bixbyite In₂O₃, N interstitial defect (Nᵢ), charge 0, spin 1/2, about C1 symmetry, nucleus: In with 6 O at 2.12 to 2.34 Å and 1 N at 2.13 Å, 2.13 Å from the atom with the most spin by PBEsol on HSE06 geometries (remark: the isotropic part lacks core polarization) -> ¹¹⁵In isotropic hyperfine constant -83.3 MHz, b(¹¹⁵In) (A∥ = a + 2b) -1.16 MHz
InGaZnO₄ in P2/m, Li-F pair (LiZn–FO), Ga and Zn ordered in rows, charge +2, spin 1, on the O site with 3 In and 1 Zn at a mean 2.12 Å, about C1 symmetry, nucleus: In with 6 O at 2.14 to 2.23 Å, 4.56 Å from the atom with the most spin by DD-PBE0 on HSE06 geometries (remark: the isotropic part lacks core polarization) -> ¹¹⁵In isotropic hyperfine constant -14.2 MHz, b(¹¹⁵In) (A∥ = a + 2b) 0.23 MHz